Calculated properties

MgZnPbSnS₄ [P2/m] (ε_[010] = +1.2%, uniaxial) was studied in GGA-PBEsol, where its lowest optical phonon at the zone centre (negative if imaginary) equals 40.70 cm⁻¹.

Within BEEF-vdW, alpha′-Ag3In [Pm-3m] (+1% uniaxial strain along [111], other dimensions held) is found to have a lowest optical phonon at the zone centre (negative if imaginary) of 80.68 cm⁻¹.

Within GGA-PBEsol, Ta5V [P4/mmm] is found to have a lowest optical phonon at the zone centre (negative if imaginary) of 55.48 cm⁻¹.

SrLa₂SnO₆ [R3] (at 4 GPa) was studied in GGA-PBEsol, where its lowest optical phonon at the zone centre (negative if imaginary) equals 106.5 cm⁻¹, its mean electronic relative permittivity equals 4.436, its long-wavelength refractive index (mean over directions) equals 2.106 and its birefringence (extraordinary less ordinary index) equals -0.075.